Simulation summary

SrCd$_3$Ti$_4$O$_{12}$ (space group Im$\bar{3}$) | r²SCAN | average volume per atom 11.2 Å3/atom
Ba2Te2Se5 (space group Imma) | r2SCAN+rVV10 | average volume per atom 35.0 Å3/atom
Bi$_3$InS$_6$ (space group P2$_1$/m) | r2SCAN+rVV10 | average volume per atom 24.6 Å3/atom
PrZn$_2$ (space group Imma) | r²SCAN | average volume per atom 21.5 Å3/atom
TlBi$_2$FeO$_6$ (space group P2$_1$/c) | r2SCAN+U | average volume per atom 13.4 Å3/atom
Mg$_9$InAl$_2$ (space group P4/mmm) | r²SCAN | average volume per atom 21.2 Å3/atom
IrPdAs (space group P4/nmm) | r²SCAN | average volume per atom 15.9 Å3/atom
FeTe$_3$O$_7$Br (space group P2$_1$/c) | r2SCAN+U | average volume per atom 17.9 Å3/atom